Calculated properties

At the AFQMC on cohesion (with the RPA's size correction) level, scheelite-type CaMoO4 in I41/a shows a cohesive energy by AFQMC of 5.88 eV per atom and a share of the cohesive energy that comes from correlation of 49 %.
At the AFQMC on cohesion (with the RPA's size correction) level, Ag2 B1 Ga1 S4 in I-4 shows a cohesive energy by AFQMC of 3.86 eV per atom and a share of the cohesive energy that comes from correlation of 42 %.